First-principles data

HSE06 gives PtSi2 [Pnnm] (cell parameters taken from PtGe2) a DOS within ~0.2 eV of E_F of 0.275 states/eV per atom, a Voigt–Reuss–Hill shear modulus of 66.38 GPa, an isotropic Young's modulus in the Voigt–Reuss–Hill (VRH) scheme of 161.1 GPa, a polycrystalline Poisson's ratio ν (Hill average) of 0.213, a longitudinal wave velocity of the polycrystalline aggregate of 4.790 km s⁻¹ and an aggregate shear-wave velocity V_S of 2.892 km s⁻¹.

MVS gives SrSn3Ti4O12 [Amm2] (at a pressure of 16 GPa) a computed direct band gap of 0.618 eV.

r2SCAN predicts that In2Ga2PSb3 [P3m1] (-0.8% biaxial strain in the (0001) plane) has a unit-cell parameter a of 4.326 Å, a c-axis lattice parameter of 14.52 Å, a D_calc of 5.402 g/cm3, an average nearest-neighbor distance ⟨d_NN⟩ of 2.644 Å, a shortest P–neighbor distance in the first coordination shell of 2.559 Å and a maximum distance from P to its first-shell neighbors of 2.578 Å.

PBEsol gives Zr2N2Te [Immm] (+3% biaxial strain in the (001) plane) a median energy of optical excitations of 3.477 eV, an E(ε) − E(0) of 24.48 meV per atom and an average in-plane normal stress (+ tensile, − compressive) of 6.713 GPa.